First-principles data

| Formula | Case | Theory | Remark | net growth per cycle of molybdenum at a deposition temperature of 200 °C [atoms/nm²] |
|---|---|---|---|---|
| thermal atomic layer deposition of Mo on Mo(110) from MoOCl$_{3}$ and CH$_{3}$CH$_{2}$OH, with MoOCl$_{3}$ dosed first | doses: 10 Pa for 2 s then 100 Pa for 10 s, with 5 s purges | a mean-field microkinetic model on RPBE//rev-vdW-DF2 (worse than guessing on published processes) | this model missed its lab check; saturation is unsure, as dense layers rebuild the surface; no growth of Mo; that may be false, as this functional puts deposition too far uphill; not yet steady | 0.00 |